Computed values

Compound; Case; Theory; Remark; Result
Si-I; Zn–vacancy pair, charge -1, spin 1/2, about Cs symmetry, nucleus: Si with 4 Si at 2.35 to 2.36 Å, 3.98 Å from the atom with the most spin, mean of 2 alike; PBEsol on HSE06 geometries; the isotropic part lacks core polarization; "Si-29 contact hyperfine constant -6.23 MHz; anisotropic ²⁹Si hyperfine constant b (A∥ = a + 2b) -2.35 MHz"
the gas-phase dissociative electron attachment e⁻ + MgBr(NH2) → MgBr⁻ + NH2; -; r2SCAN-D4//ωB97X-D3(BJ); not checked against measurements; thermodynamic threshold (T = 0 K) 1.84 eV
amorphous InGaZnO₄ quenched at 3 K/ps; "O atom (bonded to 1 In and 3 Zn; 2.98 Å from the defect) at an O vacancy (charge 0; the missing O was bonded to 1 In, 1 Ga and 1 Zn; nearest metals In at 1.7 Å, Zn at 2.0 Å, Ga at 2.1 Å, Zn at 2.8 Å and Ga at 3.1 Å)"; r2SCAN meta-GGA; "not checked against measurements; a learned potential made the glass; it may ionize in a larger cell; with the core hole its sign may differ"; "initial-state contribution to the O 1s binding energy shift from the average over O atoms in the defect-free film 0.21 eV; initial-state contribution to the O 1s binding energy shift, referenced to the same atom with no defect present -0.02 eV"
Σ5 (110)/(7-10)[001] asymmetric tilt grain boundary in bcc W; -; r2SCAN meta-GGA; this method missed its lab check; "grain boundary energy 2.904 J m-2; area-normalised excess volume 0.32 Å"